DFT results

Calculations on the reaction [C2H5O]* + Hf(OtBu)4 → OtBu* + [C2H5O]Hf(OtBu)3 (Hf(OtBu)4 = tetrakis(tert-butoxo)hafnium) at a full inhibitor layer of ethanol (bound by EtOH + OH* → C2H5O* + H2O; 5.9 per nm²) on amorphous HfO2 with 6.7 OH per nm² (1.19 nm² cell, gas at 10 Pa) with transition-state theory on ωB97M-V//r2SCAN+rVV10 (remark: not checked against measurements; from a constrained structure, not a true saddle; in the adsorbed product the ligand only bridges to the surface; one patch of a glass that a learned potential made; the constraint may raise the top; with estimated vibrations) yield a decadic logarithm of the reverse reaction rate constant, k in s⁻¹, at 250 °C of 9.5. Calculations on the reaction HfCp(NMe2)3 → C11H22HfN3* + H* (by C-H scission; HfCp(NMe2)3 = (cyclopentadienyl)tris(dimethylamido)hafnium) at a full inhibitor layer of hexafluoroacetylacetone (enol) (bound by Hhfac → C5HO2F6* + ½ H2; 2.7 per nm²) on bare (111) face of copper (1.48 nm² cell, gas at 10 Pa) with transition-state theory on rev-vdW-DF2//r2SCAN+rVV10 (remark: not checked against measurements; a product has no bond to the surface, and might desorb; an unconfirmed saddle; the inhibitors move aside, over an unknown barrier; with estimated vibrations) yield a decadic logarithm of the reverse reaction rate constant, k in s⁻¹, at 250 °C of 0.7.